Simulation summary

Within r²SCAN, Rb3Ta(O2)4 in I-42m (at 300 K) is found to have a cutoff frequency for 90% of the phonon heat transport of 122 1/cm. Within r²SCAN, LuNbO4 in C2/m (at 300 K) is found to have a cutoff frequency for 50% of the phonon heat transport of 75 1/cm and a cutoff frequency for 90% of the phonon heat transport of 354 1/cm. Within r²SCAN, BaC$_{4}$O$_{4}$ in I4/mcm (at a temperature of 600 K) is found to have a cutoff frequency for 90% of the phonon heat transport of 192 1/cm. Within r²SCAN, Ce$_{2}$CN$_{4}$ in P-3m1 (at a temperature of 300 K) is found to have a cutoff frequency for 50% of the phonon heat transport of 73 1/cm. Zn4B6O12S in I-43m (at 600 K) was studied in r²SCAN, where its cutoff frequency for 50% of the phonon heat transport equals 67 1/cm and its cutoff frequency for 90% of the phonon heat transport equals 382 1/cm. Within r2SCAN+rVV10, Sr$_{3}$PBr$_{3}$ in I4$_{1}$32 (at a temperature of 300 K) is found to have a cutoff frequency for 50% of the phonon heat transport of 25 1/cm and a cutoff frequency for 90% of the phonon heat transport of 83 1/cm. Within r²SCAN, SnO(SeO3) in Ima2 (at 300 K) is found to have a cutoff frequency for 50% of the phonon heat transport of 53 1/cm and a cutoff frequency for 90% of the phonon heat transport of 311 1/cm. Ta$_{3}$LaO$_{9}$ in Pnma (at a temperature of 300 K) was studied in r²SCAN, where its cutoff frequency for 50% of the phonon heat transport equals 82 1/cm and its cutoff frequency for 90% of the phonon heat transport equals 343 1/cm. Within r²SCAN, KGaP4O12 in C2/m (at 300 K) is found to have a cutoff frequency for 50% of the phonon heat transport of 63 1/cm and a cutoff frequency for 90% of the phonon heat transport of 318 1/cm. Within r²SCAN, Na$_{3}$GdC$_{3}$O$_{9}$ in Ama2 (at a temperature of 300 K) is found to have a cutoff frequency for 90% of the phonon heat transport of 141 1/cm. CrCuF$_{6}$ in R-3 (at a temperature of 300 K) was studied in r2SCAN+U, where its cutoff frequency for 50% of the phonon heat transport equals 91 1/cm and its cutoff frequency for 90% of the phonon heat transport equals 200 1/cm. Within r2SCAN+U, SrMo$_{3}$O$_{14}$P$_{2}$ in P2$_{1}$/m (at a temperature of 600 K) is found to have a cutoff frequency for 50% of the phonon heat transport of 59 1/cm. Al$_{5}$La$_{3}$S$_{12}$ in Ia-3d (at a temperature of 300 K) was studied in r²SCAN, where its cutoff frequency for 50% of the phonon heat transport equals 37 1/cm and its cutoff frequency for 90% of the phonon heat transport equals 86 1/cm. Zn$_{4}$P$_{6}$ON$_{12}$ in I-43m (at a temperature of 600 K) was studied in r²SCAN, where its cutoff frequency for 50% of the phonon heat transport equals 70 1/cm and its cutoff frequency for 90% of the phonon heat transport equals 199 1/cm. Fe$_{4}$Cu$_{3}$NdO$_{12}$ in Im-3 (at a temperature of 600 K) was studied in r2SCAN+U, where its cutoff frequency for 50% of the phonon heat transport equals 65 1/cm and its cutoff frequency for 90% of the phonon heat transport equals 208 1/cm.